Formula	Symmetry	Case	Theory	Remark	Ionization potential [eV]	measured
(100)-oriented disilver selenide surface	Pnma	10.5 Å film	DFT (PBEsol)	doubtful: the cells may differ in a second way, such as a distortion that only some of them made, so their differences needn't come from the stated change	5.30	-
(101)-oriented magnesium indium selenide surface	I-42m	15.5 Å film	HSE12	-	6.75	-
(001)-oriented stannous sulfide surface	P4/nmm	23.0 Å film	MVS	-	4.41	SnS (Pnma): ionisation energy 4.71 eV (single crystal, 300 K, XPS)
(11-20)-oriented SrRhO6I surface	P312	5.2 Å film	BEEF-vdW	-	5.77	-
(10-10)-oriented β-strontium carbodiimide surface	-	5.7 Å film	hybrid DFT (HSE06)	-	4.44	-
(11-20)-oriented Cd4Se3Te surface	R3m	10.9 Å film	hybrid DFT (HSE06)	-	5.98	-
(100)-oriented CaNiAsN surface	P4/nmm	3.7 Å film	r²SCAN+rVV10	-	3.34	-
Cs2SeCl6	Fm-3m	(110) surface, 3.6 Å film	HSE12s	-	7.16	-
(11-20)-oriented V2SnO6 surface	P-31m	7.3 Å film	DFT (r2SCAN)	-	6.30	-
BaBePH	P3m1	(11-20) surface, 9.9 Å film	r²SCAN+D4	-	3.68	-
MgCu2SiSe3Te	Cm	(010) surface, 12.2 Å film	HISS	-	6.40	-
(110)-oriented YLuS3 surface	Cmcm	14.3 Å film	DFT (r2SCAN)	-	5.54	-
(110)-oriented NaSrAs surface	F-43m	7.6 Å film	DFT (PBEsol)	-	3.63	-
(100)-oriented Ag2TeI4 surface	I4/m	8.0 Å film	WC	-	5.82	-
orthorhombic TlO4Cl	Pnma	(001) surface, 3.7 Å film	DFT (LDA)	-	7.32	-
(100)-oriented InAlS2 surface	C2	10.0 Å film	hybrid DFT (HSE06)	-	4.97	-
(010)-oriented In2B2PAs3 surface	Cm	7.5 Å film	r²SCAN+D3(BJ)-ATM	-	4.50	-
(110)-oriented BeZnS2 surface	Pmn21	9.7 Å film	HSE12s	-	6.21	-
In2Ga2S3Se	Cm	2D sheet, 1 layer	EV93	doubtful	5.92	-
Ga4AlSb5	I-4	(100) surface, 14.5 Å film	HISS	-	5.24	-
BeCd2SeTe2	I-4m2	(100) surface, 4.2 Å film	DFT (r2SCAN)	-	5.40	-
(010)-oriented dithallium tritelluride surface	C2/c	12.9 Å film	hybrid DFT (HSE06)	-	5.00	-
(11-20)-oriented SrSbAsO6 surface	P312	7.7 Å film	SCAN+rVV10	-	7.41	-
BaCuBiSe3	P21/m	(010) surface, 4.2 Å film	DFT (r2SCAN)	-	4.47	-
(010)-oriented GaAl2As2Sb surface	Imm2	12.4 Å film	EV93	-	4.47	-
(100)-oriented Cs2PtHgBr6 surface	I4/mmm	15.6 Å film	hybrid DFT (HSE06)	-	6.48	-
WMoS2Te2	P2/m	2D sheet, 2 layers	SCAN+rVV10	-	6.02	-
InSnI3	C2/m	(110) surface, 17.2 Å film	DFT (r2SCAN)	-	5.59	-
SiSbSe3	R-3	2D sheet, 1 layer	HSE06+D3	-	5.77	-
(101)-oriented Y2Sc4Sn3O2 surface	I4/mmm	8.5 Å film	DFT (r2SCAN)	-	2.92	-
(001)-oriented Na4SnSe4 surface	P-421c	7.3 Å film	TM	-	5.72	-
(110)-oriented Na2LiRhH6 surface	Fm-3m	10.2 Å film	DFT (LDA)	-	5.63	-